formula; symmetry; theory; G [GPa]; Young's modulus [GPa]
Ba2WO3F4; Cc; r2SCAN+rVV10; 32; 84
NiIn₇V₈O₃₂ (nickel indium vanadium oxide); C2/m; r2SCAN; 42; 110
Lu2Te5O13; P-1; r2SCAN+D4; 33; 80
Cd31Be8IrTe40; P1; r2SCAN+rVV10; 17; 46
YWO₄ (yttrium tungsten oxide); Cmmm; r2SCAN; 80; 212
CrSn24Ge7Te32; R3m; r2SCAN+rVV10; 22; 56
intermetallic PuCu₅Al₇; Imm2; r2SCAN; 84; 203
intermetallic FeNi₃₁; I4/mmm; r2SCAN; 108; 277
AgGa₇Al₈Sb₁₆ (silver gallium aluminum antimonide); P1; PBEsol; 19; 50
intermetallic Y₄Ag₃In; R3̄m; r2SCAN; 26; 69
intermetallic ScPtSn; P6̄2c; r2SCAN; 61; 158
Zr5Te4; I4/m; r2SCAN; 35; 90
CsNdS2; R-3m; r2SCAN+rVV10; 26; 65
intermetallic NbMn₂Ni₉; P4/mmm; r2SCAN; 100; 256
RuGa3; P42/mnm; r2SCAN; 71; 178
Hg₃Cd₈MnTe₁₂ (mercury cadmium manganese telluride); P1; r2SCAN+rVV10; 13; 36
LaMnSbO₆; P312; r2SCAN+U; 61; 161
Ca2Bi10O17; P1; r2SCAN+rVV10; 15; 39
La5Tl2Bi2; Cmce; r2SCAN; 20; 52
intermetallic Ti₃Cu₂; I4/mmm; r2SCAN; 55; 146
Ce₆TaO₁₂ (cerium tantalum oxide); R3̄; r2SCAN; 63; 165
ilmenite-type MgTiO₃; -; r2SCAN; 95; 242
ordered Hg₀.₅Cd₀.₅SnSb₂; I4̄; r2SCAN+rVV10; 20; 53
AgAu₃In₄Te₈ (silver gold indium telluride); P1; r2SCAN+rVV10; 15; 41
intermetallic Au₂TlBi₂; C2/m; r2SCAN; 16; 43
Cs₂Sb₃Te₆; C2/m; r2SCAN+rVV10; 11; 29
BiIn₄Te₃ (bismuth indium telluride); I4/mmm; r2SCAN+rVV10; 22; 58
Li2HfN2; P-3m1; r2SCAN; 129; 298
Ag₁₆Al₁₅AsTe₈Se₂₄; P1; r2SCAN; 15; 42
AuSn₁₁O₂₄ (gold tin oxide); P2/m; r2SCAN; 87; 229
BaSiO3; P-1; r2SCAN; 25; 66
HfZrN (hafnium zirconium nitride); P3m1; r2SCAN; 83; 213